DFT results

Q: What does r²SCAN+U give for ZrV2O5 (zirconium vanadium oxide) (No. 9) (remark: the magnetic order is undecided)?
A: The magnetic moment is 0.20 μB/atom.

Task: estimate the DFT (r2SCAN) result for Ba3Os5O15 (barium osmium oxide) (No. 127).
Answer: largest atomic moment 1.03 μB, magnetisation 0.00 T, size of the spin polarisation at Fermi level 0.00 % and lead of parallel spins over the best other order -105 meV per magnetic atom

Task: estimate the DFT (r2SCAN) result for HfW2O6 (hafnium tungsten oxide) (No. 14).
Answer: volume 11.6 Å³/atom

Task: estimate the DFT (r2SCAN) result for Mg3ZrO5 (magnesium zirconium oxide) (No. 51).
Answer: magnetic moment 0.00 μB/atom

Q: What does r²SCAN+rVV10 give for Ag2SnTe3 (silver tin telluride) (No. 12)?
A: The formation energy is -0.14 eV/atom.

Q: What does PET-MAD, harmonic, on a structure that the potential relaxed and DFT didn't give for O6 Se1 Sr2 Zn1 (No. 4)?
A: The lowest optical phonon at Γ (negative if imaginary) by a learned potential is 63 cm⁻¹, the highest phonon at Γ without the LO shift by a learned potential is 905 cm⁻¹, the lowest phonon among the waves that double the cell (negative if imaginary) by a learned potential is 46 cm⁻¹, the most imaginary phonon (negative, or 0 if there is none) by a learned potential is 0 cm⁻¹, the top of the phonon spectrum by a learned potential is 928 cm⁻¹ and the mean phonon frequency by a learned potential is 331 cm⁻¹.

Task: estimate the DFT (r2SCAN) result for the Co-Ni-In compound Co5Ni2In11 (No. 5) (remark: the magnetic order is undecided).
Answer: largest atomic moment 1.74 μB, magnetisation 0.07 T, size of the spin polarisation at Fermi level 8 % and lead of parallel spins over the best other order -1 meV per magnetic atom

Q: What does r²SCAN+rVV10 give for CBi2 (P-3)?
A: The volume is 27.2 Å³/atom.

Task: estimate the DFT (r2SCAN) result for Mn3Cu4Te (manganese copper telluride) (No. 38).
Answer: magnetic moment 0.00 μB/atom

Q: What does DFT (r2SCAN) give for SrSn2O5 (P212121)?
A: The calculated least direct gap is 2.67 eV.

Q: What does DFT (r2SCAN) give for the Ca-Cu-In compound Ca2CuIn (No. 8)?
A: The calculated band gap is 0.00 eV.

Task: estimate the DFT (r2SCAN) result for hexagonal dinickel phosphide.
Answer: density 7.54 g/cm³, energy above competing phases 33 meV/atom, cohesive energy 4.72 eV/atom and states at Fermi level 0.64 per eV per atom
When it is measured, the density is 7.2 g/cm³ (pycnometry).

Q: What does DFT (r2SCAN) give for Ta4Nb2Mn7H3 (tantalum niobium manganese hydride) (No. 155)?
A: The formation energy is -0.10 eV/atom.

Task: estimate the r²SCAN+U result for GaVO3 (gallium vanadium oxide) (No. 161).
Answer: density 5.61 g/cm³ and energy above competing phases 48 meV/atom

Q: What does DFT (r2SCAN) give for the Sr-Y-Pd-Bi compound SrYPd2Bi3 (No. 6)?
A: The magnetic moment is 0.00 μB/atom.

Q: What does r²SCAN+U+rVV10 give for C1 Co1 F1 O3 (No. 13)?
A: The magnetic moment is 0.00 μB/atom.